Computed values

crystal & symmetry & system & method & remark & result \\
\hline
Ca3N2 & C2/m & (100) surface, 12.1 Å film & PET-MAD-S 1.6 (machine-learned potential) & - & E_surf 0.92 J m⁻² \\
RhCu4Al5 & P4/m & (110) facet, 18.6 Å thick film & HSE06 & - & calculated band-gap energy 0.00 eV \\
Pb4SnSe2Te3 & I4mm & (100) facet, 4.4 Å thick film & HSEsol & - & calculated direct gap Eg,dir 1.796 eV \\
Rh7Pt2 & P-31m & (0001) facet, 13.2 Å thick film & PBEsol & - & E_surf 2.56 J m⁻² \\
Ge3SSeTe & Cm & (010) facet, 7.9 Å thick film & HSEsol & - & calculated direct gap Eg,dir 1.281 eV \\
L12 Ni3Fe & - & Ta dopant on a Ni site, 1/24 substitution & HSE06 & doubtful: it includes the strain energy of another functional's geometry & substitutional energy 1.51 eV \\
ScCuSeS & Cm & - & r2SCAN+D3(BJ)-ATM & - & directional harmonic mean hole mass ⟨1/mh*⟩⁻¹ 0.415 mₑ; maximum phonon frequency at Γ (simulation cell) 352.2 cm-1; alloy formation enthalpy from the P3m1 parent compounds ScCuSe2 and ScCuS2 3.021 meV atom⁻¹ \\
RbSrCl2Br & P4/mbm & (101) facet, 4.7 Å thick film & PBEsol & - & VBM depth below vacuum 6.79 eV \\
Ba3Hf2O7 & I4/mmm & Sc substituting for Hf, 1 in 4 & PBEsol & doubtful & net spin magnetic moment per cell 0.998 μ_B \\
Mg2Zn4SSe5 & P3m1 & - & r2SCAN & - & calculated maximum gap around the Fermi energy 2.159 eV; calculated energy gap between occupied and unoccupied states 2.159 eV \\
RbHg2InTe4 & I222 & (010) facet, 8.8 Å thick film & HSE06 & - & calculated direct gap Eg,dir 2.731 eV \\
ordered TaW2.5Mo0.5N4 & P1 & C dopant on a N site (site 8 of 8), 1/16 substitution & HSE06 & doubtful: the cell isn't fully relaxed & substitutional energy -0.58 eV \\
HfMoN & P4/nmm & - & HSE06 & doubtful: it includes the strain energy of another functional's geometry & E_form -1.21 eV per atom \\
Ti2RuAl3 & P63/mmc & - & PBEsol & - & D(E) averaged from about 0.4 eV below to about 0.4 eV above EF 0.938 states/eV per atom; GH 93.22 GPa; VRH-averaged elastic modulus E 231.2 GPa; elastic stiffness constant C11 253.9 GPa; elastic stiffness constant C12 86.38 GPa; elastic stiffness constant C13 92.60 GPa \\
PdN2O6 & - & neutral N-site vacancy in a sheet, 36-atom supercell & SCAN & - & net spin magnetic moment per cell 1 μ_B; maximum site-projected spin moment 0.357 μ_B \\
TiSnPt2S8 & P2/m & neutral S antisite on the Pt site (site 2 of 2), 24-atom supercell, referenced to the pure elements & rVV10 & - & defect formation energy 2.28 eV \\